Simulation summary

atomic argon (one atom) on free-standing pristine ML 1H-WSe2 by HSE06-D3(BJ) on r²SCAN+rVV10 geometries (remark: r2SCAN+rVV10 missed its lab check on the few such cases measured; bonds of the sheet break open; new bonds form within the sheet; partly strain, at r2SCAN+rVV10's lattice constant) → potential energy at the permeation saddle point relative to infinite gas–sheet separation 9.84 eV
one He atom on a free-standing hexagonal BN monolayer with two adjacent atoms missing by HSE06-D3(BJ) on r²SCAN+rVV10 geometries (remark: r2SCAN+rVV10 missed its lab check on the few such cases measured; partly strain, at r2SCAN+rVV10's lattice constant) → potential energy at the permeation saddle point relative to infinite gas–sheet separation 1.50 eV, energy difference between the permeation transition state and the physisorbed state 1.51 eV
one NH3 molecule on free-standing monolayer 1H-MoS2 with a hole of one ring (three Mo and three S columns) by rev-vdW-DF2 on r²SCAN+rVV10 geometries (remark: r2SCAN+rVV10 missed its lab check on the few such cases measured; the empty sheet may be in a higher spin state; one such state, which may not be the lowest) → ΔE_chem vs free gas -2.00 eV
single H2S molecule on suspended graphene with one H-terminated nanopore (ten atoms of two adjacent rings missing, one H on each of 8 rim atoms) by rev-vdW-DF2 on r²SCAN+rVV10 geometries (remark: r2SCAN+rVV10 missed its lab check on the few such cases measured; a lower path may be missing; partly strain, at r2SCAN+rVV10's lattice constant) → potential energy at the permeation saddle point relative to infinite gas–sheet separation 0.27 eV, energy difference between the permeation transition state and the physisorbed state 0.52 eV
Ne/1H-MoSe2 (one Ne atom, free-standing monolayer, one top-side V_Se) by rev-vdW-DF2 on r²SCAN+rVV10 geometries (remark: r2SCAN+rVV10 missed its lab check on the few such cases measured; new bonds form within the sheet) → potential energy at the intrapore minimum (free-gas limit taken as zero) 2.36 eV